Computed values

Calculations on BaPt₂Sb₂ in P4/nmm, #129 with DFT-r2SCAN yield a mean Bader basin volume (Ba) of 25.2 Å³, a mean Bader basin volume (Pt) of 25.2 Å³ and a mean Bader basin volume (Sb) of 23.1 Å³.
Calculations on PdAg2Au3 in P21/m with DFT-r2SCAN yield a mean Bader basin volume (Pd) of 16.1 Å³, a mean Bader basin volume (Ag) of 15.3 Å³ and a mean Bader basin volume (Au) of 18.3 Å³.
With r²SCAN+rVV10, we obtain for SrCaSe₂ in P4/mmm, #123 a mean Bader basin volume (Sr) of 18.5 Å³, a mean Bader basin volume (Ca) of 14.7 Å³ and a mean Bader basin volume (Se) of 39.9 Å³.
With r²SCAN+rVV10, we obtain for LaTl₅Po₄ in C2/m, #12 a mean Bader basin volume (La) of 24.8 Å³, a mean Bader basin volume (Tl) of 34.8 Å³ and a mean Bader basin volume (Po) of 47.1 Å³.
With r²SCAN+U, we obtain for BaCe(CO₃)₂F in R3̄m, #166 a mean Bader basin volume (Ba) of 23.8 Å³, a mean Bader basin volume (Ce) of 16.6 Å³, a mean Bader basin volume (C) of 3.0 Å³, a mean Bader basin volume (O) of 13.4 Å³ and a mean Bader basin volume (F) of 15.1 Å³.
Calculations on Pd4Ga3Si in R3 with DFT-r2SCAN yield a mean Bader basin volume (Pd) of 16.7 Å³, a mean Bader basin volume (Ga) of 12.3 Å³ and a mean Bader basin volume (Si) of 12.7 Å³.
Calculations on K₂PbP₄O₁₂ in I4̄, #82 with DFT-r2SCAN yield a mean Bader basin volume (K) of 19.7 Å³, a mean Bader basin volume (Pb) of 20.3 Å³, a mean Bader basin volume (P) of 2.9 Å³ and a mean Bader basin volume (O) of 16.5 Å³.
With r²SCAN+rVV10, we obtain for CoNb₃Te₈ in P6̄m2, #187 a mean Bader basin volume (Co) of 12.8 Å³, a mean Bader basin volume (Nb) of 15.9 Å³ and a mean Bader basin volume (Te) of 32.0 Å³.
Calculations on V₄AuC₃ in P6₃/mmc, #194 with DFT-r2SCAN yield a mean Bader basin volume (V) of 8.3 Å³, a mean Bader basin volume (Au) of 20.6 Å³ and a mean Bader basin volume (C) of 10.5 Å³.
Calculations on Cs₃Al₂F₉ in P6₃/mmc, #194 with DFT-r2SCAN yield a mean Bader basin volume (Cs) of 33.8 Å³, a mean Bader basin volume (Al) of 3.1 Å³ and a mean Bader basin volume (F) of 15.2 Å³.
Calculations on RbK₂Gd(AsO₄)₂ in P3̄m1, #164 with DFT-r2SCAN yield a mean Bader basin volume (Rb) of 26.3 Å³, a mean Bader basin volume (K) of 18.8 Å³, a mean Bader basin volume (Gd) of 14.4 Å³, a mean Bader basin volume (As) of 7.9 Å³ and a mean Bader basin volume (O) of 17.2 Å³.
With DFT-r2SCAN, we obtain for Sc₅RuCu₄ in P4/mmm, #123 a mean Bader basin volume (Sc) of 11.3 Å³, a mean Bader basin volume (Ru) of 24.0 Å³ and a mean Bader basin volume (Cu) of 22.0 Å³.
Calculations on ScMgZnSn in Pmmm with DFT-r2SCAN yield a mean Bader basin volume (Sc) of 12.8 Å³, a mean Bader basin volume (Mg) of 7.1 Å³, a mean Bader basin volume (Zn) of 25.1 Å³ and a mean Bader basin volume (Sn) of 34.3 Å³.
With r²SCAN+rVV10, we obtain for NaNpCl₆ in C2/m, #12 a mean Bader basin volume (Na) of 9.3 Å³, a mean Bader basin volume (Np) of 16.9 Å³ and a mean Bader basin volume (Cl) of 32.9 Å³.
With r²SCAN+rVV10, we obtain for Pb2Se5 in P1 a mean Bader basin volume (Pb) of 25.5 Å³ and a mean Bader basin volume (Se) of 28.5 Å³.
Calculations on Fr4HgBi2 in R-3m with r²SCAN+rVV10 yield a mean Bader basin volume (Fr) of 52.5 Å³, a mean Bader basin volume (Hg) of 40.8 Å³ and a mean Bader basin volume (Bi) of 66.0 Å³.
With r²SCAN+rVV10, we obtain for Ca₂BiAs₂ in P4/mbm, #127 a mean Bader basin volume (Ca) of 14.2 Å³, a mean Bader basin volume (Bi) of 32.8 Å³ and a mean Bader basin volume (As) of 32.7 Å³.
With r²SCAN+rVV10, we obtain for C₅H₄N₂O₇U in P2₁/c, #14 a mean Bader basin volume (U) of 14.9 Å³, a mean Bader basin volume (C) of 7.3 Å³, a mean Bader basin volume (O) of 16.0 Å³, a mean Bader basin volume (N) of 12.6 Å³ and a mean Bader basin volume (H) of 2.6 Å³.
With r²SCAN+rVV10, we obtain for C₉H₁₁N₃S₂ in P1̄, #2 a mean Bader basin volume (C) of 9.9 Å³, a mean Bader basin volume (H) of 5.9 Å³, a mean Bader basin volume (N) of 14.5 Å³ and a mean Bader basin volume (S) of 26.3 Å³.
Calculations on Ti₃V in Cmcm, #63 with DFT-r2SCAN yield a mean Bader basin volume (Ti) of 15.5 Å³ and a mean Bader basin volume (V) of 20.8 Å³.
With DFT-r2SCAN, we obtain for La₃Re₂O₉ in P1̄, #2 a mean Bader basin volume (La) of 17.9 Å³, a mean Bader basin volume (Re) of 11.6 Å³ and a mean Bader basin volume (O) of 13.1 Å³.
With r²SCAN+rVV10, we obtain for Rb₃La₂YSe₆ in C2/m, #12 a mean Bader basin volume (Rb) of 28.9 Å³, a mean Bader basin volume (La) of 22.3 Å³, a mean Bader basin volume (Y) of 15.7 Å³ and a mean Bader basin volume (Se) of 40.5 Å³.
With DFT-r2SCAN, we obtain for HfTa₅C₆ in C2/m, #12 a mean Bader basin volume (Hf) of 10.4 Å³, a mean Bader basin volume (Ta) of 10.8 Å³ and a mean Bader basin volume (C) of 11.8 Å³.
Calculations on CsPaH₂Cl₈ in P1̄, #2 with r²SCAN+rVV10 yield a mean Bader basin volume (Cs) of 37.5 Å³, a mean Bader basin volume (Pa) of 17.5 Å³, a mean Bader basin volume (H) of 4.1 Å³ and a mean Bader basin volume (Cl) of 32.2 Å³.